## SnAl2ZnN4(100) surface (space group I-4, no. 82)
r2SCAN meta-GGA results
specific surface energy: 2.9 J/m2

## ordered Hf0.75Zr0.25O2 (space group P-42m, no. 111)
DFT (PBEsol) results
ε_∞: 5.28
lowest optical phonon frequency ω_opt(Γ): 79 cm^-1
highest zone-centre phonon wavenumber with the longitudinal-optical (LO) correction: 711 cm^-1

## Co2Y3B2N3 (space group I4/mmm, no. 139)
r2SCAN meta-GGA results
computed energy band gap: 0.0 eV

## B3 BeS, temperature: 300, grain: 20
HSE06 hybrid DFT results
HSE06 lattice thermal conductivity κ_lat in the c direction at room temperature from the phonon Boltzmann equation: 168.75 W m-1 K-1

## alpha-Al2O3 (space group R-3c), temperature: 300
r2SCAN meta-GGA results
lattice thermal conductivity κ_L in the c direction at room temperature from the phonon BTE with the r2SCAN functional: 38.80 W m-1 K-1
experiment: thermal conductivity 40 W/(m K) (sapphire, single crystal, along c, 298 K)

## ZrAl3ZnN5 (space group R3m, no. 160)
a fit to the RPA's screening (on r2SCAN's bands) results
range-separation parameter: 1.40 Å⁻¹

## TcBa2Si7O18 (space group P312, no. 149)
r2SCANh results
computed energy band gap: 3.8 eV

## Tc2MoSi(112) surface (space group P42/mmc, no. 131)
r2SCAN meta-GGA results
work function φ: 4.4 eV